formula; symmetry; case; theory; remark; result; measured
TcO2; P42/mnm; -; DFT-PBE; -; formation energy -1.39 eV per atom; TcO2 (P21/c): formation enthalpy = -103.5 kcal/mol (298 K)
La3Cr2Ga7 intermetallic; Cmmm, orthorhombic; -; DFT-PBE; -; largest spin moment on one atom 3.040 μB; -
NiCu8Al3 intermetallic; I-4m2, tetragonal; at the lattice parameters of NiCu8Sn3; DFT-PBEsol; -; "mean distance to the nearest neighbour 2.586 Å; mean distance from the Al site to its first shell of neighbours 2.745 Å"; -
molybdenum tungsten oxide (Mo3WO8); P2/m, monoclinic; at the lattice parameters of Nb3WO8; DFT-PBEsol; -; density of states within about 0.4 eV of the Fermi level 0.445 states/eV per atom; -
Ga3AlP2Sb2; Amm2; -; PET-MAD-S 1.6 (machine-learned potential); -; bulk modulus 62 GPa; -
lithium tantalum niobium oxide (Li2TaNbO6); R-3, rhombohedral; -; vdW-DF-C09; -; lowest optical phonon at the zone centre (negative if imaginary) -82.00 cm⁻¹; -
LaY intermetallic; P-6m2, hexagonal; at p = 2 GPa; DFT (LDA); -; "lattice constant a 3.498 Å; lattice constant c 5.649 Å; density 6.321 g/cm³; mean distance to the nearest neighbour 3.472 Å; shortest distance from Y to its first shell of neighbours 3.472 Å; longest distance from Y to its first shell of neighbours 3.498 Å"; -
CdSnO3; R32; -; DFT-PBEsol; -; lowest optical phonon at the zone centre (negative if imaginary) 80.08 cm⁻¹; -
Cr3Fe3Sn2 intermetallic; P-6m2, hexagonal; -; WC; -; net magnetic moment 0.89 μB per atom; -
platinum germanide (Pt2Ge); Pnma, orthorhombic; -; WC; doubtful: it includes the strain energy of another functional's geometry; formation energy -0.36 eV per atom; -
Al4PAs3; P-4m2; -; PBE+D3(BJ); -; formation energy -0.48 eV per atom; -
NaSbSeTe; P3m1, trigonal; -; DFT-HSE06; -; calculated smallest direct gap 0.598 eV; -